At the HSE level, HgZn4S3Se2 (#44) shows a formation energy of -0.8 eV per atom.

According to HISS, the (101) surface of RhSn2 (I4/mcm) (4.2 Å film) has a DOS within ~0.2 eV of E_F of 0.481 states/eV per atom.